Calculations on BaMgBeAl₂N₄ (I4/m, #87) with r2SCAN meta-GGA yield a shear modulus μ of 95 GPa and a Young's modulus of elasticity of 235 GPa.
Calculations on PtHgCd (P6̄2m, #189) with r2SCAN meta-GGA yield a shear modulus μ of 24 GPa and a Young's modulus of elasticity of 68 GPa.
Calculations on Cr₅O₁₂ (Pbcn, #60) with r2SCAN+U yield a shear modulus μ of 51 GPa and a Young's modulus of elasticity of 122 GPa.
With r2SCAN+rVV10, we obtain for LiAsTeO6 (P321) a shear modulus μ of 83 GPa and a Young's modulus of elasticity of 207 GPa.
With r2SCAN meta-GGA, we obtain for ReAu₃AlSi (P2₁/m, #11) a shear modulus μ of 40 GPa and a Young's modulus of elasticity of 111 GPa.
Calculations on cation-ordered orthorhombic ZnTiN₂ with r2SCAN+rVV10 yield a shear modulus μ of 60 GPa and a Young's modulus of elasticity of 161 GPa.
With r2SCAN meta-GGA, we obtain for ZnNi6O8 (Fm-3m) a shear modulus μ of 25 GPa and a Young's modulus of elasticity of 72 GPa.
With r2SCAN meta-GGA, we obtain for BeZnSn2As4 (I-4) a shear modulus μ of 41 GPa and a Young's modulus of elasticity of 101 GPa.
Calculations on BaLaPd₂ (P4/mmm, #123) with r2SCAN meta-GGA yield a shear modulus μ of 17 GPa and a Young's modulus of elasticity of 46 GPa.
Calculations on Ba₂P₂S₆ (P2₁/c, #14) with r2SCAN+rVV10 yield a shear modulus μ of 15 GPa and a Young's modulus of elasticity of 37 GPa.
Calculations on CsHfReN₄ (R3̄m, #166) with r2SCAN+rVV10 yield a shear modulus μ of 20 GPa and a Young's modulus of elasticity of 52 GPa.
Calculations on LaIrO₃ (Pnma, #62) with r2SCAN meta-GGA yield a shear modulus μ of 55 GPa and a Young's modulus of elasticity of 150 GPa.
Calculations on BaPdGe (P2₁3, #198) with r2SCAN meta-GGA yield a shear modulus μ of 21 GPa and a Young's modulus of elasticity of 58 GPa.
Calculations on Y₂CoSiI₂ (R3m, #160) with r2SCAN meta-GGA yield a shear modulus μ of 13 GPa and a Young's modulus of elasticity of 33 GPa.
Calculations on Ta₃B₄ (Immm, #71) with r2SCAN meta-GGA yield a shear modulus μ of 225 GPa and a Young's modulus of elasticity of 542 GPa.
With r2SCAN meta-GGA, we obtain for Sc2Ti2O7 (C2/m) a shear modulus μ of 52 GPa and a Young's modulus of elasticity of 139 GPa.
Calculations on Ti₉O₂N₈ (C2/m, #12) with r2SCAN meta-GGA yield a shear modulus μ of 172 GPa and a Young's modulus of elasticity of 423 GPa.
Calculations on LaAgTa2O7 (P4122) with r2SCAN meta-GGA yield a shear modulus μ of 91 GPa and a Young's modulus of elasticity of 234 GPa.
Calculations on Mg₂ScSbN₄ (P2/c, #13) with r2SCAN+rVV10 yield a shear modulus μ of 138 GPa and a Young's modulus of elasticity of 330 GPa.
With r2SCAN+rVV10, we obtain for Pr4Bi2O (I4/mmm) a shear modulus μ of 32 GPa and a Young's modulus of elasticity of 84 GPa.
Calculations on Li₂₉Mg₂O(CN₂)₁₅(NH₂) (Cm, #8) with r2SCAN meta-GGA yield a shear modulus μ of 15 GPa and a Young's modulus of elasticity of 41 GPa.
Calculations on CaAlBO₄ (Pnma, #62) with r2SCAN meta-GGA yield a shear modulus μ of 80 GPa and a Young's modulus of elasticity of 203 GPa.
Calculations on InTa₆C₃Se₆ (P3̄1m, #162) with r2SCAN meta-GGA yield a shear modulus μ of 31 GPa and a Young's modulus of elasticity of 78 GPa.
With r2SCAN meta-GGA, we obtain for TiPt2 (Immm) a shear modulus μ of 81 GPa and a Young's modulus of elasticity of 218 GPa.